DFT results

formula & space group & method & result \\
\hline
LiNdCl4 & I4_1/a, No. 88 & r2SCAN+rVV10 & density ρ 3.44 g/cc; decomposition energy ΔEd (compound minus competing phases) 19 meV/atom \\
GeCl4 & P2_1/c, No. 14 & r2SCAN+rVV10 & magnetization M 0.00 μB per atom \\